* Li-Ti-Al compound LiTi2Al [Fm-3m]: DFT (r2SCAN) formation energy -0.1 eV per atom
* ErCl3 [Pnma]: DFT (r2SCAN) formation energy -2.6 eV per atom [measured: ErCl3 (C2/m): formation enthalpy -998.7 kJ/mol (298 K)]
* Sc-Hf-Fe compound ScHf2Fe6 [I4_1/amd]: DFT (r2SCAN) formation energy -0.2 eV per atom
* LaClF2 [Cmcm]: DFT (r2SCAN) formation energy -3.9 eV per atom
* Ca3Ga2N4 (calcium gallium nitride) [C2/c]: DFT (r2SCAN) formation energy -0.9 eV per atom
* Y-Au-Ga compound YAuGa [P6_3/mmc]: DFT (r2SCAN) formation energy -0.9 eV per atom
* CsRb2P (cesium rubidium phosphide) [Fm-3m]: DFT (r2SCAN) formation energy -0.3 eV per atom
* Na6O(SO3)(SO4) [R3m]: DFT (r2SCAN) formation energy -1.8 eV per atom
* Ba(OH)2·H2O [Cm]: r2SCAN+rVV10 formation energy -1.6 eV per atom [measured: Ba(OH)2(H2O) (phase not stated): formation enthalpy -299 kcal/mol (298 K)]
* K2AgPdCl6 (potassium silver palladium chloride) [Fm-3m]: r2SCAN+rVV10 formation energy -1.4 eV per atom
* CsLaTe2I [P-3m1]: r2SCAN+rVV10 formation energy -1.4 eV per atom
* CsMn2AsPo [I4mm]: DFT (r2SCAN) formation energy -0.7 eV per atom